Compound & Space group & Functional & Remark & Energy of formation [eV per atom] & expt. \\
\hline
Mg3P2 & P-3m1 & PBE & doubtful: it includes the strain energy of another functional's geometry & -0.7 & Mg3P2 (Ia-3): formation enthalpy -464 kJ/mol (298 K) \\